Computed values

We ran MACE-MPA-0 (machine-learned potential) on K4LiI5 (space group #166) and found that its mean atomic volume is 42.0 A^3/atom. When Ti3WCN (space group #44) is calculated with r²SCAN, the mean atomic volume is 12.8 A^3/atom. We ran DFT-LDA on YGaSe3 (space group #156) and found that its mean atomic volume is 25.1 A^3/atom. We ran GGA-PBEsol on K2Li3I5 (space group #12) (+5.4% shear strain between [001] and [010]) and found that its frequency of the lowest Γ-point optical mode (negative values denote imaginary frequencies) is 33.39 cm^-1. When Sr2CaLaIr (space group #123) is calculated with r²SCAN, the ρλ along the c-axis is 30.72 10⁻¹⁶ Ω m². When LuP2O4Cl (space group #123) is calculated with GGA-PBEsol, the frequency of the lowest Γ-point optical mode (negative values denote imaginary frequencies) is -428.0 cm^-1. When Nb4AlSiC2 (space group #187) is calculated with GGA-PBEsol (remark: without LO-TO splitting), the ω_max(Γ) is 635 cm^-1. When MgTiPtCu (space group #216) is calculated with r²SCAN, the electrical resistivity at 300 K is 39.0 μΩ·cm.